{"compound": "uncoated hexagonal La2O3 (0001)", "system": "ordered monolayer of the alcohol C4H10O (R-OH → RO* + H*, R = butyl, H* on a surface anion)", "method": "BEEF-vdW on rev-vdW-DF2 geometries", "remark": "this kind of calculation missed its lab check; at one density or more, includes a rearrangement of the surface", "packing density with the lowest energy per molecule (out of 2.99, 3.74 and 4.99) [molecules/nm²]": 3.74}
{"compound": "clean Pt(111) single-crystal surface", "system": "ordered monolayer of the alcohol C10H5F17O (R-OH → RO* + ½ H2, R = 1H,1H,2H,2H-perfluorodecyl)", "method": "rev-vdW-DF2", "remark": "this kind of calculation missed its lab check", "packing density with the lowest energy per molecule (out of 2.5, 3 and 3.75) [molecules/nm²]": 2.50}
{"compound": "clean Ir(111) single-crystal surface", "system": "ordered monolayer of the carboxylic acid C7H6O2 (R-COOH → RCOO* + ½ H2, R = phenyl)", "method": "rev-vdW-DF2", "remark": "this kind of calculation missed its lab check", "packing density with the lowest energy per molecule (out of 3.93, 4.49 and 5.24) [molecules/nm²]": 3.93}
{"compound": "bare tetragonal SrTiO3(001), TiO2-ended", "system": "ordered monolayer of the thiol C8H18S (R-SH → RS* + H*, R = octyl, H* on a surface anion)", "method": "rev-vdW-DF2", "remark": "this kind of calculation missed its lab check; at one density or more, protons moved, so the layer isn't quite the equation's product", "packing density with the lowest energy per molecule (out of 3.3 and 4.95) [molecules/nm²]": 4.95}
{"compound": "clean Au(111) single-crystal surface", "system": "ordered monolayer of the amine C8H19N (R-NH2 → RNH2*, R = octyl)", "method": "BEEF-vdW on rev-vdW-DF2 geometries", "remark": "this kind of calculation missed its lab check; without the herringbone reconstruction; at one density or more, not every molecule is bonded to the surface", "packing density with the lowest energy per molecule (out of 3.92, 4.58 and 5.49) [molecules/nm²]": 4.58}
{"compound": "Ge(111) with every atop Ge site capped by one H atom", "system": "ordered monolayer of the alkyne C20H38 (Ge-H* + R-C≡CH → Ge-CH=CHR*, R = octadecyl)", "method": "BEEF-vdW on rev-vdW-DF2 geometries", "remark": "this kind of calculation missed its lab check", "packing density with the lowest energy per molecule (out of 3.61 and 4.81) [molecules/nm²]": 4.81}
{"compound": "ZrO2(-111) (monoclinic, clean surface)", "system": "ordered monolayer of the carboxylic acid C12H24O3 (R-COOH → RCOO* + H*, R = 11-hydroxyundecyl, H* on a surface anion)", "method": "r2SCAN+rVV10 on rev-vdW-DF2 geometries", "remark": "this kind of calculation missed its lab check", "packing density with the lowest energy per molecule (out of 2.25 and 4.51) [molecules/nm²]": 2.25}
{"compound": "Al2O3(1-102) (α phase, clean surface)", "system": "ordered monolayer of the amine C18H39N (R-NH2 → RNH2*, R = octadecyl)", "method": "BEEF-vdW on rev-vdW-DF2 geometries", "remark": "this kind of calculation missed its lab check", "packing density with the lowest energy per molecule (out of 2.74 and 4.11) [molecules/nm²]": 2.74}